Calculated properties

the gas-phase reaction WO2F → WO2 + F was studied in ωB97M-V//PBE0-D3(BJ) (remark: spin-contaminated), where its reaction enthalpy at 298 K equals 602.6 kJ/mol. Within RPBE + a Boltzmann size-effect model, PdCd [P4/mmm] (averaged over orientations, single crystal with fully diffuse surfaces) (remark: not checked against measurements; its bulk resistivity comes from a calculation that missed its lab check) is found to have a thin-film resistivity at 295 K (5 nm thick) of 15.8 μΩ cm, a thin-film resistivity at 295 K (10 nm thick) of 10.4 μΩ cm, a thin-film resistivity at 295 K (20 nm thick) of 7.39 μΩ cm and a thin-film resistivity at 295 K (50 nm thick) of 5.39 μΩ cm. A Mg dopant on an Al site in 2H-AlN (charge 0, spin 1/2, about C3v symmetry, nucleus: Al with 4 N at 1.84 to 1.91 Å, 3.78 Å from the atom with the most spin, mean of 6 alike) was studied in DD-PBE0 on HSE06 geometries (remark: the sign means little, as η is near 1), where its quadrupole coupling eQVzz/h of ²⁷Al equals -3.69 MHz. Sc(CH3C(CH2)CH3)Br2 adsorbed on Al/Sc-terminated Al3Sc(111) was studied in rev-vdW-DF2, where its net Bader charge on the adsorbate equals -0.01 e, its work function change on adsorption (one adsorbate per 1.16 nm²) equals -0.66 eV and its highest harmonic wavenumber of the adsorbate equals 3078 cm-1.